Computed values

Compound; Case; Method; Remark; Result
OH-terminated α-cristobalite SiO2(101) with 4.9 single Si-OH groups per nm²; "band of the O-H stretch of weakly hydrogen-bonded OH bonded to Si (the higher in wavenumber of 2 such; 3 modes per cell) at the reacting site before the step O-H* + SiMe3Cl → O-SiMe2Cl* + CH4, in-plane cell area of 1.6 nm²"; r²SCAN+rVV10; not checked against measurements; IR intensity per cell with the field normal to the surface 13 km/mol
bare (-111) surface of monoclinic HfO2; "band of the skeletal bend at N bonded to two C and Hf (mixed with the Hf-N stretch of N bonded to two C and Hf; rock of CH3 bonded to N; the higher in wavenumber of 2 such; one mode per cell) at the reacting site after the step SiMe2(NMe2)2 → SiMe2(NMe2)* + NMe2*, in-plane cell area of 1.3 nm²"; rev-vdW-DF2; "such values missed their lab check in r2SCAN+rVV10; the product may have lower forms"; harm. freq. 519 1/cm